Computed values

1. amorphous InGaZnO$_{4}$ generated with a cooling rate of 270 K/ps, O atom (bonded to 1 In and 3 Zn; 2.55 Å from the defect) at an O vacancy (charge 0; the missing O was bonded to 1 In and 3 Zn; nearest metals In at 1.4 Å, Zn at 1.7 Å, Zn at 2.1 Å, Zn at 2.4 Å and Ga at 3.7 Å): HSE06 on r²SCAN geometries (remark: such values missed their lab check; a learned potential made the glass) ¹⁷O QCC (C_Q) 4.33 MHz